First-principles data

InAl4N5 (space group P21), (301) surface by r²SCAN => surface energy γ 2.24 J m-2
(311)-oriented MgZr₂O₂N₂ surface (space group No. 216) by r²SCAN => surface energy γ 1.37 J m-2
(101̄2)-oriented Hf₂TeSe surface (space group No. 187) by r²SCAN => surface energy γ 1.18 J m-2
(211)-oriented Mn₄B₆O₁₂Te surface (space group No. 217) by r²SCAN+U => surface energy γ 0.91 J m-2